Relaxed structures from a DFT study of P at the coincidence interface of Mo(110) with Ti(0001)

They can include metastable forms and reference structures, such as a clean host or a free molecule. Learned potentials proposed many of the starting structures, and made any amorphous part.

A slab (Mo89PTi56, net moment 15.3 μB), relaxed in r2SCAN with the first 29 atoms held:
146
Lattice="0 7.7175 0 -13.6428 0 0 0 0 33.23" pbc="T T F"
Ti -8.291 3.054 13.339
Ti -9.329 5.986 13.331
Ti -7.268 0.128 13.408
Ti -10.351 1.197 13.42
Ti -13.25 1.734 13.438
Ti -2.464 1.994 13.427
Ti -5.329 2.305 13.435
Ti -11.328 4.028 13.448
Ti -0.557 4.403 13.429
Ti -3.414 4.654 13.423
Ti -6.286 5.035 13.434
Ti -1.513 7.059 13.43
Ti -4.371 7.33 13.424
Ti -12.299 6.763 13.455
Mo -11.559 0.61 15.735
Mo -0.627 0.633 15.671
Mo -8.83 0.688 15.682
Mo -3.367 0.73 15.662
Mo -6.092 0.772 15.713
Mo -12.452 3.169 15.702
Mo -9.736 3.237 15.693
Mo -1.538 3.235 15.662
Mo -7.003 3.317 15.715
Mo -4.283 3.332 15.669
Mo -13.357 5.752 15.683
Mo -10.648 5.784 15.722
Mo -2.453 5.841 15.659
Mo -7.922 5.859 15.689
Mo -5.194 5.923 15.683
Ti -2.847 0.351 6.502
Ti -5.771 0.866 6.512
Ti -8.691 1.433 6.548
Ti -0.887 2.572 6.522
Ti -3.816 3.096 6.498
Ti -6.745 3.62 6.518
Ti -12.584 4.783 6.543
Ti -1.868 5.32 6.511
Ti -4.792 5.837 6.505
Ti -7.721 6.384 6.53
Ti -13.558 7.54 6.533
Ti -11.606 2.018 6.557
Ti -9.656 4.202 6.57
Ti -10.628 6.97 6.571
Ti -7.359 0.353 8.717
Ti -13.221 1.521 8.727
Ti -2.49 2.035 8.695
Ti -5.396 2.554 8.69
Ti -8.325 3.118 8.737
Ti -11.281 3.733 8.742
Ti -0.551 4.27 8.714
Ti -3.462 4.773 8.697
Ti -6.381 5.311 8.697
Ti -12.253 6.488 8.734
Ti -1.524 7.013 8.701
Ti -4.431 7.519 8.695
Ti -10.294 0.973 8.755
Ti -9.306 5.908 8.754
Ti -2.872 0.36 11.104
Ti -5.748 0.801 11.102
Ti -0.941 2.638 11.117
Ti -3.836 3.068 11.105
Ti -6.68 3.53 11.102
Ti -9.684 4.14 11.143
Ti -12.626 4.868 11.15
Ti -1.907 5.365 11.108
Ti -4.794 5.789 11.105
Ti -7.641 6.263 11.125
Ti -13.61 7.616 11.134
Ti -8.657 1.307 11.153
Ti -11.662 2.091 11.157
Ti -10.698 6.996 11.151
Mo -10.629 1.949 17.928
Mo -13.368 1.958 17.888
Mo -7.923 1.991 17.937
Mo -5.192 1.994 17.885
Mo -2.457 1.977 17.866
Mo -11.538 4.518 17.907
Mo -8.825 4.549 17.945
Mo -0.636 4.532 17.876
Mo -6.104 4.574 17.897
Mo -3.368 4.557 17.863
Mo -12.458 7.095 17.904
Mo -9.724 7.104 17.942
Mo -7.019 7.145 17.911
Mo -4.278 7.135 17.876
Mo -1.547 7.113 17.866
Mo -11.554 0.685 20.133
Mo -8.821 0.688 20.142
Mo -6.088 0.69 20.127
Mo -3.366 0.693 20.104
Mo -0.64 0.682 20.11
Mo -12.465 3.255 20.126
Mo -9.736 3.263 20.143
Mo -6.999 3.261 20.133
Mo -4.275 3.27 20.108
Mo -1.55 3.26 20.104
Mo -13.368 5.826 20.111
Mo -10.647 5.834 20.14
Mo -7.908 5.832 20.139
Mo -5.188 5.839 20.109
Mo -2.457 5.835 20.108
Mo -13.372 1.975 22.342
Mo -5.185 1.975 22.343
Mo -2.456 1.975 22.327
Mo -0.642 4.546 22.341
Mo -3.366 4.554 22.332
Mo -4.271 7.122 22.342
Mo -1.548 7.113 22.333
Mo -10.643 1.974 22.368
Mo -7.912 1.975 22.367
Mo -11.556 4.545 22.366
Mo -8.823 4.547 22.367
Mo -6.084 4.549 22.365
Mo -12.472 7.119 22.364
Mo -9.732 7.12 22.368
Mo -7 7.122 22.366
Mo -11.559 0.686 24.599
Mo -8.822 0.694 24.614
Mo -6.084 0.692 24.598
Mo -3.363 0.688 24.556
Mo -0.658 0.693 24.574
Mo -12.471 3.258 24.597
Mo -9.734 3.256 24.614
Mo -6.997 3.265 24.6
Mo -4.255 3.257 24.574
Mo -1.55 3.262 24.555
Mo -13.388 5.82 24.597
Mo -10.648 5.833 24.605
Mo -7.908 5.835 24.606
Mo -5.167 5.847 24.598
Mo -2.457 5.834 24.585
Mo -13.42 1.947 26.678
Mo -10.671 1.973 26.727
Mo -7.886 1.977 26.727
Mo -5.135 2.001 26.677
P -2.456 1.975 26.679
Mo -11.571 4.544 26.728
Mo -8.816 4.537 26.722
Mo -3.359 4.518 26.685
Mo -0.664 4.548 26.719
Mo -6.073 4.578 26.71
Mo -12.483 7.089 26.71
Mo -9.741 7.133 26.723
Mo -6.985 7.122 26.727
Mo -4.249 7.119 26.719
Mo -1.554 7.15 26.685

A slab (Mo90PTi56, net moment 13.4 μB), relaxed in r2SCAN with the first 29 atoms held:
147
Lattice="0 7.7175 0 -13.6428 0 0 0 0 33.23" pbc="T T F"
Ti -8.291 3.054 13.339
Ti -9.329 5.986 13.331
Ti -7.268 0.128 13.408
Ti -10.351 1.197 13.42
Ti -13.25 1.734 13.438
Ti -2.464 1.994 13.427
Ti -5.329 2.305 13.435
Ti -11.328 4.028 13.448
Ti -0.557 4.403 13.429
Ti -3.414 4.654 13.423
Ti -6.286 5.035 13.434
Ti -1.513 7.059 13.43
Ti -4.371 7.33 13.424
Ti -12.299 6.763 13.455
Mo -11.559 0.61 15.735
Mo -0.627 0.633 15.671
Mo -8.83 0.688 15.682
Mo -3.367 0.73 15.662
Mo -6.092 0.772 15.713
Mo -12.452 3.169 15.702
Mo -9.736 3.237 15.693
Mo -1.538 3.235 15.662
Mo -7.003 3.317 15.715
Mo -4.283 3.332 15.669
Mo -13.357 5.752 15.683
Mo -10.648 5.784 15.722
Mo -2.453 5.841 15.659
Mo -7.922 5.859 15.689
Mo -5.194 5.923 15.683
P -10.213 5.582 5.046
Ti -7.98 6.303 6.338
Ti -3.815 3.107 6.446
Ti -12.387 4.909 6.357
Ti -2.893 0.372 6.485
Ti -0.845 2.6 6.535
Ti -6.745 3.566 6.536
Ti -1.85 5.367 6.526
Ti -4.84 5.851 6.514
Ti -13.6 7.578 6.545
Ti -5.818 0.812 6.561
Ti -8.732 1.442 6.61
Ti -11.638 2.102 6.622
Ti -9.573 4.114 6.826
Ti -10.657 7.119 6.832
Ti -6.467 5.329 8.632
Ti -7.423 0.266 8.699
Ti -2.494 2.066 8.663
Ti -5.352 2.555 8.683
Ti -0.506 4.304 8.651
Ti -3.483 4.751 8.67
Ti -1.571 7.061 8.71
Ti -4.432 7.501 8.714
Ti -13.216 1.495 8.76
Ti -11.404 3.821 8.806
Ti -12.387 6.491 8.788
Ti -10.305 1.18 8.89
Ti -8.188 3.02 8.875
Ti -9.262 5.933 8.909
Ti -2.88 0.382 11.106
Ti -5.763 0.81 11.093
Ti -0.956 2.66 11.11
Ti -3.826 3.065 11.11
Ti -6.63 3.544 11.118
Ti -9.7 4.086 11.122
Ti -12.663 4.89 11.145
Ti -1.914 5.378 11.096
Ti -4.787 5.784 11.096
Ti -7.592 6.249 11.119
Ti -10.757 7.017 11.117
Ti -0.001 7.634 11.15
Ti -8.621 1.247 11.174
Ti -11.713 2.127 11.181
Mo -10.629 1.949 17.925
Mo -13.37 1.957 17.889
Mo -7.923 1.991 17.934
Mo -5.19 1.994 17.885
Mo -2.457 1.977 17.866
Mo -11.542 4.519 17.91
Mo -8.824 4.548 17.944
Mo -0.636 4.533 17.875
Mo -6.104 4.572 17.896
Mo -3.369 4.557 17.866
Mo -12.459 7.097 17.902
Mo -9.724 7.103 17.941
Mo -7.016 7.144 17.914
Mo -4.279 7.135 17.875
Mo -1.547 7.112 17.869
Mo -11.558 0.685 20.131
Mo -8.821 0.688 20.137
Mo -6.088 0.692 20.124
Mo -3.365 0.694 20.108
Mo -0.643 0.682 20.112
Mo -12.466 3.253 20.123
Mo -9.736 3.263 20.138
Mo -6.996 3.261 20.131
Mo -4.273 3.269 20.111
Mo -1.551 3.259 20.108
Mo -13.375 5.824 20.117
Mo -10.649 5.833 20.136
Mo -7.907 5.832 20.136
Mo -5.181 5.841 20.115
Mo -2.458 5.835 20.106
Mo -2.457 1.975 22.346
Mo -3.365 4.548 22.345
Mo -0.642 4.547 22.347
Mo -4.273 7.12 22.347
Mo -1.55 7.12 22.346
Mo -13.376 1.975 22.35
Mo -10.644 1.974 22.361
Mo -7.912 1.975 22.36
Mo -5.181 1.975 22.352
Mo -11.555 4.546 22.359
Mo -8.822 4.547 22.36
Mo -6.091 4.548 22.356
Mo -12.466 7.12 22.355
Mo -9.733 7.119 22.361
Mo -7.002 7.12 22.359
Mo -11.556 0.689 24.595
Mo -8.823 0.688 24.599
Mo -6.09 0.688 24.594
Mo -3.365 0.689 24.588
Mo -0.641 0.689 24.589
Mo -12.466 3.262 24.593
Mo -9.734 3.261 24.599
Mo -7.001 3.261 24.596
Mo -4.273 3.261 24.59
Mo -1.549 3.261 24.587
Mo -13.375 5.834 24.591
Mo -10.646 5.834 24.597
Mo -7.912 5.834 24.598
Mo -5.182 5.833 24.592
Mo -2.457 5.834 24.587
Mo -13.375 1.978 26.718
Mo -10.646 1.978 26.72
Mo -7.912 1.972 26.719
Mo -5.182 1.972 26.718
Mo -2.457 1.975 26.718
Mo -8.823 4.547 26.719
Mo -6.091 4.544 26.719
Mo -3.364 4.546 26.718
Mo -11.556 4.55 26.72
Mo -0.641 4.55 26.718
Mo -12.466 7.123 26.719
Mo -9.734 7.122 26.719
Mo -7.001 7.116 26.719
Mo -4.272 7.117 26.718
Mo -1.549 7.121 26.718

A slab (Mo90PTi56, net moment 13.2 μB), relaxed in r2SCAN with the first 29 atoms held:
147
Lattice="0 7.7175 0 -13.6428 0 0 0 0 33.23" pbc="T T F"
Ti -8.291 3.054 13.339
Ti -9.329 5.986 13.331
Ti -7.268 0.128 13.408
Ti -10.351 1.197 13.42
Ti -13.25 1.734 13.438
Ti -2.464 1.994 13.427
Ti -5.329 2.305 13.435
Ti -11.328 4.028 13.448
Ti -0.557 4.403 13.429
Ti -3.414 4.654 13.423
Ti -6.286 5.035 13.434
Ti -1.513 7.059 13.43
Ti -4.371 7.33 13.424
Ti -12.299 6.763 13.455
Mo -11.559 0.61 15.735
Mo -0.627 0.633 15.671
Mo -8.83 0.688 15.682
Mo -3.367 0.73 15.662
Mo -6.092 0.772 15.713
Mo -12.452 3.169 15.702
Mo -9.736 3.237 15.693
Mo -1.538 3.235 15.662
Mo -7.003 3.317 15.715
Mo -4.283 3.332 15.669
Mo -13.357 5.752 15.683
Mo -10.648 5.784 15.722
Mo -2.453 5.841 15.659
Mo -7.922 5.859 15.689
Mo -5.194 5.923 15.683
P -6.323 2.242 4.953
Ti -8.495 1.565 6.345
Ti -4.074 2.992 6.267
Ti -2.835 0.291 6.497
Ti -0.932 2.59 6.522
Ti -12.618 4.798 6.522
Ti -1.895 5.271 6.548
Ti -4.805 5.834 6.53
Ti -13.547 7.552 6.486
Ti -11.582 2.063 6.561
Ti -9.69 4.241 6.581
Ti -7.754 6.465 6.583
Ti -10.575 6.991 6.589
Ti -5.686 0.769 6.719
Ti -6.77 3.766 6.732
Ti -2.567 2.038 8.615
Ti -3.515 4.673 8.649
Ti -10.245 1.001 8.684
Ti -13.235 1.504 8.699
Ti -11.314 3.777 8.748
Ti -0.546 4.254 8.73
Ti -12.252 6.511 8.703
Ti -1.484 7.019 8.691
Ti -7.483 0.428 8.752
Ti -5.355 2.563 8.793
Ti -8.437 3.112 8.783
Ti -6.374 5.477 8.791
Ti -9.284 5.866 8.793
Ti -4.311 7.422 8.798
Ti -2.836 0.39 11.107
Ti -5.758 0.771 11.075
Ti -8.668 1.316 11.143
Ti -11.66 2.097 11.142
Ti -0.94 2.632 11.107
Ti -3.798 3.068 11.083
Ti -6.71 3.544 11.074
Ti -12.626 4.886 11.147
Ti -1.922 5.379 11.099
Ti -4.77 5.751 11.124
Ti -10.7 7.012 11.142
Ti -13.596 7.615 11.133
Ti -9.695 4.147 11.162
Ti -7.64 6.283 11.152
Mo -10.629 1.949 17.925
Mo -13.37 1.957 17.889
Mo -7.923 1.991 17.934
Mo -5.19 1.994 17.886
Mo -2.458 1.977 17.867
Mo -11.542 4.519 17.91
Mo -8.825 4.548 17.943
Mo -0.636 4.533 17.875
Mo -6.105 4.572 17.895
Mo -3.368 4.557 17.866
Mo -12.459 7.097 17.902
Mo -9.725 7.103 17.941
Mo -7.016 7.144 17.913
Mo -4.279 7.135 17.874
Mo -1.547 7.112 17.869
Mo -11.559 0.684 20.131
Mo -8.821 0.688 20.137
Mo -6.088 0.691 20.123
Mo -3.365 0.693 20.108
Mo -0.643 0.682 20.112
Mo -12.466 3.253 20.123
Mo -9.736 3.262 20.138
Mo -6.996 3.261 20.131
Mo -4.273 3.269 20.111
Mo -1.551 3.259 20.108
Mo -13.376 5.823 20.117
Mo -10.649 5.833 20.136
Mo -7.907 5.831 20.136
Mo -5.181 5.84 20.115
Mo -2.458 5.835 20.106
Mo -2.457 1.975 22.345
Mo -3.365 4.547 22.345
Mo -0.642 4.547 22.347
Mo -4.273 7.119 22.347
Mo -1.55 7.119 22.346
Mo -13.376 1.975 22.35
Mo -10.644 1.973 22.361
Mo -7.912 1.975 22.36
Mo -5.182 1.975 22.351
Mo -11.556 4.546 22.36
Mo -8.823 4.547 22.36
Mo -6.092 4.547 22.356
Mo -12.466 7.119 22.355
Mo -9.733 7.118 22.361
Mo -7.002 7.12 22.359
Mo -11.557 0.689 24.595
Mo -8.823 0.688 24.599
Mo -6.091 0.687 24.594
Mo -3.365 0.688 24.588
Mo -0.641 0.688 24.589
Mo -12.466 3.261 24.593
Mo -9.735 3.26 24.598
Mo -7.001 3.26 24.596
Mo -4.274 3.26 24.59
Mo -1.549 3.261 24.587
Mo -13.375 5.833 24.591
Mo -10.646 5.833 24.597
Mo -7.912 5.833 24.598
Mo -5.182 5.832 24.592
Mo -2.457 5.833 24.587
Mo -13.376 1.977 26.719
Mo -10.646 1.977 26.72
Mo -7.912 1.972 26.719
Mo -5.182 1.971 26.718
Mo -2.457 1.974 26.718
Mo -11.556 4.55 26.719
Mo -8.824 4.547 26.719
Mo -6.091 4.543 26.719
Mo -3.364 4.545 26.718
Mo -0.642 4.55 26.718
Mo -12.466 7.122 26.719
Mo -9.735 7.121 26.719
Mo -7.002 7.116 26.719
Mo -4.273 7.117 26.718
Mo -1.549 7.121 26.718
